Simulation summary

We ran PBEsol ΔSCF on r²SCAN+rVV10 geometries on a surface Ru atom (bonded to O and 9 Ru, and to N of the adsorbate; 0.9 Å below the adsorbate-free surface's top heavy atom) beside intact adsorbed ZrCp(NMe2)3 on Ru(0001)-(2×2) with 0.25 ML of O in hcp sites (adsorbed at a surface density of 0.99 × 10¹⁴ per cm²) (remark: its lab check passed, but had no case like this) and found that its Fermi-referenced Ru 3d5/2 XPS binding energy calibrated to a single measured peak is 280.14 eV and its ruthenium 3d5/2 core-electron binding energy shift (ΔCEBE) from the same level in the substrate is 0.15 eV.